{"compound": "3C-Ag", "method": "GGA-PBE", "a-axis lattice constant [Å]": 4.148, "crystallographic density Dx [g/cc]": 10.04, "nearest-neighbor distance averaged over all atoms [Å]": 2.933, "separation of the closest pair of atoms [Å]": 2.933, "experiment": "a = 4.1 Å, density = 10.5 g/cm³ (pure)"}
{"compound": "orthorhombic TiWO5", "space_group": "Pmn21", "system": "(100) facet, 9.4-Å-thick slab", "method": "r²SCAN", "electron affinity (EA) [eV]": 5.34}
{"compound": "orthorhombic ordered In0.5Ga0.5P", "space_group": "Pmn21", "system": "(100) facet, 6.0-Å-thick slab", "method": "PBE+D3(BJ)", "remark": "doubtful: it includes the strain energy of another functional's geometry", "surface energy per unit area [J m-2]": 0.92}
{"compound": "In2S3", "space_group": "R-3", "system": "(11-20) surface, 12.9 Å film", "method": "PET-OMAD-S+D3(BJ) (machine-learned potential)", "surface energy per unit area [J m-2]": 0.68}
{"compound": "ThCN", "space_group": "C2/m", "system": "Ba substituting for Th, 1 in 8", "method": "AM05", "remark": "doubtful: the moment doesn't fit the electron count, so bands are partly filled on this k-mesh", "total spin magnetic moment of the cell [Bohr magnetons]": 1.529, "max. atomic spin moment ms [Bohr magnetons]": 0.136}
{"compound": "baddeleyite-type NbNO", "system": "(010) facet, 7.5-Å-thick slab", "method": "HSE06@PBE", "valence band maximum below the vacuum level [eV]": 3.84}
{"compound": "orthorhombic ordered Mg0.25Zn0.75O", "space_group": "Amm2", "system": "(010) facet, 3.8-Å-thick slab", "method": "rigid-ion Morse (force field)", "remark": "doubtful: the cell's symmetry or starting geometry may have kept it from a lower structure", "surface energy per unit area [J m-2]": 3.05}
{"compound": "trigonal WN", "space_group": "P-3m1", "system": "neutral N vacancy, W-rich environment, 36 atoms per supercell", "method": "GGA-PBEsol", "formation energy [eV]": 0.71}